Task: estimate the r2SCAN ΔSCF on r2SCAN+rVV10 geometries result for an O atom (bonded to C and Si, and to Hf of the surface) of intact adsorbed Si(OEt)4 on clean (001)-oriented monoclinic HfO2 surface (surface coverage 0.95 nm⁻²) (remark: not checked against measurements; the surface is metastable, as it has a lower form; partly dissociated, with a bond stretched by over 18%; at best metastable, as a reacted form is lower).
Answer: O 1s binding energy minus that of O attached to C and Si in gas-phase Si(OC2H5)4 0.44 eV, initial-state part of the O 1s shift (relative to O bonded to C and Si in gaseous Si(OEt)4) 2.02 eV and final-state (screening) part of the O 1s shift (relative to O bonded to C and Si in gaseous Si(OEt)4) -1.58 eV